Simulation summary

Q: What does rev-vdW-DF2 give for Ru(C$_2$H$_5$)(CO)(ads) on Ru(10$\bar{1}$5)?
A: The net Bader charge on the adsorbate is -0.46 e, the work function change on adsorption (one adsorbate per 1.35 nm²) is -0.28 eV and the highest harmonic wavenumber of the adsorbate is 3014 cm-1.

Q: What does rev-vdW-DF2 give for Si2H6 adsorbed on Mo(110) precovered with 10.7 F per nm² (1.12 nm² cell) (remark: the layer rearranges into a higher form than its reference, and a lower one may exist; an adsorbed state may be short-lived; it may split as it lands; the layer has a lower arrangement that the search missed)?
A: The net Bader charge on the adsorbate is 0.07 e, the work function change on adsorption is -0.45 eV and the highest harmonic wavenumber of the adsorbate is 2199 cm-1.